First-principles data

ZrFe4Si2 in P42/mnm, no spin
functional: r2SCAN
theoretical density: 7.17 g cm⁻³
cohesive energy: 4.98 eV atom⁻¹
electronic DOS g(EF): 1.244 per eV per atom
measured: ZrFe4Si2 (P42/mnm): density = 6.63 g/cm³

Mg8NiAl15O32 in #166
functional: r2SCAN
theoretical density: 3.66 g cm⁻³
cohesive energy: 6.04 eV atom⁻¹

6H-RbMgCl3 in P63/mmc
functional: r2SCAN+rVV10
theoretical density: 2.87 g cm⁻³
energy above the convex hull of competing phases: -10 meV/atom
cohesive energy: 3.62 eV atom⁻¹
measured: density = 2.77 g/cm³ (6H, single crystal)

Nb3AuZn in #198
functional: r2SCAN
theoretical density: 10.63 g cm⁻³
energy above the convex hull of competing phases: 50 meV/atom
cohesive energy: 4.97 eV atom⁻¹
electronic DOS g(EF): 0.73 per eV per atom

skutterudite Ge3Ir2S3
functional: r2SCAN+rVV10
theoretical density: 8.09 g cm⁻³
energy above the convex hull of competing phases: -100 meV/atom
cohesive energy: 5.17 eV atom⁻¹
measured: IrGe1.5S1.5 (alloy, skutterudite-type, ordered anions, R-3): density = 8.12 g/cm³ (298 K, X-ray density)

YMg2Ga4 in #71
functional: r2SCAN
theoretical density: 4.85 g cm⁻³
energy above the convex hull of competing phases: 6 meV/atom
cohesive energy: 3.12 eV atom⁻¹
electronic DOS g(EF): 0.31 per eV per atom

Gd12TaNb3O28 in C2/m
functional: r2SCAN
theoretical density: 7.73 g cm⁻³
energy above the convex hull of competing phases: 3 meV/atom
cohesive energy: 7.09 eV atom⁻¹

CuGeO3 (copper germanate) in #14
functional: r2SCAN
theoretical density: 5.99 g cm⁻³
energy above the convex hull of competing phases: 80 meV/atom
cohesive energy: 4.58 eV atom⁻¹
measured: CuGeO3 (Pmma): density = 5.11 g/cm³

CoHPO3·H2O in #29
functional: r2SCAN+rVV10
theoretical density: 2.98 g cm⁻³
energy above the convex hull of competing phases: 52 meV/atom
cohesive energy: 4.42 eV atom⁻¹

Hf4CoAg in #216
functional: r2SCAN
theoretical density: 12.68 g cm⁻³
energy above the convex hull of competing phases: 65 meV/atom
cohesive energy: 5.63 eV atom⁻¹
electronic DOS g(EF): 0.79 per eV per atom

LuZr2N3 in #71
functional: r2SCAN
theoretical density: 8.90 g cm⁻³
energy above the convex hull of competing phases: 11 meV/atom
cohesive energy: 6.98 eV atom⁻¹
electronic DOS g(EF): 0.25 per eV per atom

In17RuSe27 in P1
functional: r2SCAN+rVV10
theoretical density: 5.92 g cm⁻³
energy above the convex hull of competing phases: 30 meV/atom
cohesive energy: 3.40 eV atom⁻¹

Cs12Pb11MgBr24Cl12 in #12
functional: HSEsol
theoretical density: 4.85 g cm⁻³
energy above the convex hull of competing phases: 17 meV/atom

pyrochlore thulium stannate
functional: HSE06
theoretical density: 8.38 g cm⁻³
energy above the convex hull of competing phases: -27 meV/atom

Zr2SiAs3 in #115
functional: PBEsol
theoretical density: 6.69 g cm⁻³
energy above the convex hull of competing phases: -7 meV/atom
electronic DOS g(EF): 0.27 per eV per atom

VNi4Zn3 in I4/mmm
functional: r2SCAN
theoretical density: 8.46 g cm⁻³
energy above the convex hull of competing phases: 81 meV/atom
cohesive energy: 3.62 eV atom⁻¹
electronic DOS g(EF): 0.61 per eV per atom

HeV8C8 in #44, spin-restricted
functional: r2SCAN
theoretical density: 5.52 g cm⁻³
cohesive energy: 5.94 eV atom⁻¹
electronic DOS g(EF): 0.332 per eV per atom

NiCu2Zn5 in #123
functional: r2SCAN+rVV10
theoretical density: 8.62 g cm⁻³
energy above the convex hull of competing phases: 31 meV/atom
cohesive energy: 2.83 eV atom⁻¹
electronic DOS g(EF): 0.31 per eV per atom

LuAl7Si16O40(O2)4 in #1
functional: r2SCAN+rVV10
theoretical density: 2.97 g cm⁻³
energy above the convex hull of competing phases: 107 meV/atom
cohesive energy: 6.30 eV atom⁻¹

CuZr7O16 in #1
functional: PBE0
theoretical density: 5.88 g cm⁻³
energy above the convex hull of competing phases: 140 meV/atom

Zn2GeSiSb4 in #82
functional: r2SCAN
theoretical density: 5.34 g cm⁻³
energy above the convex hull of competing phases: 31 meV/atom
cohesive energy: 2.75 eV atom⁻¹

CdGa2SiN4 in I-42m
functional: r2SCAN
theoretical density: 6.03 g cm⁻³
energy above the convex hull of competing phases: 60 meV/atom
cohesive energy: 4.46 eV atom⁻¹

Ag2CdAlTe4 in #121, spin-restricted
functional: r2SCAN+rVV10
theoretical density: 5.73 g cm⁻³
cohesive energy: 2.95 eV atom⁻¹
electronic DOS g(EF): 0.561 per eV per atom

Dy4Zr3SnO14 in #166
functional: r2SCAN
theoretical density: 7.34 g cm⁻³
energy above the convex hull of competing phases: 45 meV/atom

La4As3S in R-3m
functional: r2SCAN+rVV10
theoretical density: 5.94 g cm⁻³
energy above the convex hull of competing phases: 12 meV/atom
cohesive energy: 5.65 eV atom⁻¹
electronic DOS g(EF): 0.26 per eV per atom

wurtzite MgTe in P63mc
functional: r2SCAN+rVV10
theoretical density: 3.77 g cm⁻³
energy above the convex hull of competing phases: -493 meV/atom
cohesive energy: 3.19 eV atom⁻¹
measured: density = 3.86 g/cm³ (hexagonal); MgTe (phase not stated): cohesive energy = 132 kcal/mol (four-coordinate structure)

HoZrPt6 in #123
functional: r2SCAN
theoretical density: 17.86 g cm⁻³
energy above the convex hull of competing phases: -10 meV/atom
electronic DOS g(EF): 0.39 per eV per atom

Pr2MgSi2 in #127
functional: r2SCAN
theoretical density: 4.92 g cm⁻³
energy above the convex hull of competing phases: -52 meV/atom
electronic DOS g(EF): 0.37 per eV per atom

CaNi4P3 in #123
functional: r2SCAN+rVV10
theoretical density: 5.86 g cm⁻³
energy above the convex hull of competing phases: 26 meV/atom
cohesive energy: 4.82 eV atom⁻¹
electronic DOS g(EF): 0.58 per eV per atom

delafossite YCuO2 in R-3m
functional: r2SCAN
theoretical density: 5.00 g cm⁻³
energy above the convex hull of competing phases: 21 meV/atom
cohesive energy: 6.00 eV atom⁻¹

Bi2O2(SO4) in #62
functional: r2SCAN+rVV10
theoretical density: 7.90 g cm⁻³
energy above the convex hull of competing phases: 37 meV/atom
cohesive energy: 4.32 eV atom⁻¹

Tm7Ta8MnC16 in #2
functional: r2SCAN
theoretical density: 11.96 g cm⁻³
energy above the convex hull of competing phases: 46 meV/atom
electronic DOS g(EF): 0.14 per eV per atom